First-principles data

According to r²SCAN+U+V, RbFeF3 (Cmmm) (element: Fe) has an average linear-response Hubbard U (r2SCAN) of 5.96 eV and an average intersite interaction V with the ligands from r2SCAN linear-response theory of 1.42 eV. At the r²SCAN+U+V level, thallium cobalt trichloride (Pnma) (element: Co) shows an average linear-response Hubbard U (r2SCAN) of 6.13 eV and an average intersite interaction V with the ligands from r2SCAN linear-response theory of 0.31 eV. According to r²SCAN+U+V, Li4Fe3WO8 (C2) (element: Fe) has an average linear-response Hubbard U (r2SCAN) of 6.20 eV and an average intersite interaction V with the ligands from r2SCAN linear-response theory of 0.67 eV. According to r²SCAN+U+V, NiAgF3 (Cmcm) (element: Ni) has an average linear-response Hubbard U (r2SCAN) of 6.28 eV and an average intersite interaction V with the ligands from r2SCAN linear-response theory of 0.90 eV. At the r²SCAN+U+V level, rutile manganese dioxide (element: Mn) shows an average linear-response Hubbard U (r2SCAN) of 7.43 eV and an average intersite interaction V with the ligands from r2SCAN linear-response theory of 1.43 eV. At the r²SCAN+U+V level, RbMnBr3 (P63/mmc) (element: Mn) shows an average linear-response Hubbard U (r2SCAN) of 3.63 eV and an average intersite interaction V with the ligands from r2SCAN linear-response theory of -0.26 eV. At the r²SCAN+U+V level, Co3F8 (C2/m) (element: Co) shows an average linear-response Hubbard U (r2SCAN) of 5.89 eV and an average intersite interaction V with the ligands from r2SCAN linear-response theory of 0.80 eV. According to r²SCAN+U+V, ZrNbI5 (P-1) (element: Nb) has an average linear-response Hubbard U (r2SCAN) of 3.21 eV and an average intersite interaction V with the ligands from r2SCAN linear-response theory of 0.09 eV.